Simulation summary

Crystal & Symmetry & Method & Result \\
\hline
VOs & Pm-3m & r²SCAN & NN V–Os separation 2.61 angstrom \\
MgPt4P6 & C2/c & r²SCAN & P–P nearest-neighbor distance 2.16 angstrom; NN Pt–P separation 2.34 angstrom; NN Mg–Pt separation 2.75 angstrom \\
CsRbNaSb & P-3m1 & r2SCAN+rVV10 & NN Na–Sb separation 3.30 angstrom; NN Rb–Na separation 3.77 angstrom; NN Cs–Sb separation 3.89 angstrom \\
Ba6Au3Br2 & C2/m & r²SCAN & NN Ba–Au separation 3.27 angstrom; NN Ba–Br separation 3.50 angstrom \\
monoclinic Cs$_2$TlGe$_2$I$_7$ & C2/m, No. 12 & r2SCAN+rVV10 & NN Ge–I separation 2.82 angstrom; NN Cs–I separation 3.80 angstrom; NN Tl–I separation 4.01 angstrom \\
Sn3SeS3 & Cmcm & r2SCAN+rVV10 & NN Sn–Se separation 2.67 angstrom; NN Sn–S separation 2.69 angstrom \\
Ca5Ag2Au & I4/mcm & r²SCAN & Ag–Ag nearest-neighbor distance 2.75 angstrom; NN Ca–Ag separation 3.09 angstrom; NN Ca–Au separation 3.28 angstrom \\
CsC3ON3 & P21/c & r²SCAN & NN C–N separation 1.16 angstrom; NN O–N separation 1.25 angstrom; NN Cs–O separation 3.08 angstrom \\